According to DFT (LDA), alpha-quartz GeO2 (P3221) has a ΔE relative to the rutile structure of 186.0 meV atom⁻¹.
At the SCAN level, RuO2 (Fm-3m) (remark: doubtful: it includes the strain energy of another functional's geometry) shows a ΔE relative to the rutile structure of 155.5 meV atom⁻¹.